Calculated properties

We ran r2SCAN+rVV10 on a Co atom (in C5H5Co; bonded to 5 C, and to 3 Co of the surface) of the adsorbed product of the step Co(C5H5)(CO)* → Co(C5H5)* + CO* (earlier: CoCp(CO)2 dissociates at its bond to CO) on bare Co(0001) (coverage 1.19 per nm²) (remark: the product may have lower forms) and found that its shortest Co–C bond is 2.16 Å, its distance from Co to its farthest bonded C neighbor is 2.17 Å, its shortest bond length Co-Co (to the surface) is 2.27 Å, its longest bond length Co-Co (to the surface) is 2.28 Å and its Δz above the uppermost heavy atom of the adsorbate-free surface is 1.7 Å.